First-principles data

Calculations on GeBi2Se4 (R-3m, rhombohedral) (pressure: 1 GPa) with GFN1-xTB (tight binding) yield a volume of 23.5 Å³ per atom.
With optB88-vdW, we obtain for Al2RuPd (Fm-3m) a volume of 14.1 Å³ per atom.
Calculations on BaSrAgBi (F-43m, cubic) (pressure: 2 GPa) with BLYP yield a volume of 35.1 Å³ per atom.
Calculations on Cu2SiSeS3 (P1, triclinic) with r2SCAN yield a volume of 19.5 Å³ per atom.
With HSE12, we obtain for PdNi2Sn4 (R-3m) (at 16 GPa) a volume of 16.9 Å³ per atom.
With PET-OMAD-S (machine-learned potential), we obtain for MgS2 (Pnnm, orthorhombic) a volume of 19.0 Å³ per atom.
With r2SCAN, we obtain for SrZnInSi2 (Imm2) a volume of 21.6 Å³ per atom.
With r2SCAN, we obtain for RhAu2Zn3 (P4/mmm, tetragonal) a volume of 14.8 Å³ per atom.
With r2SCAN, we obtain for Nb2ZrC3 (Immm, orthorhombic) a volume of 11.8 Å³ per atom.
Calculations on CdSiP2 (I-42d, tetragonal) ((001) in-plane biaxial strain of -0.5%) with PBEsol yield a volume of 20.9 Å³ per atom.
With PBEsol, we obtain for MgCu4In (F-43m) a volume of 14.1 Å³ per atom.
With PET-OMAD-S (machine-learned potential), we obtain for AlGaTe5 (I-4, tetragonal) a volume of 30.2 Å³ per atom.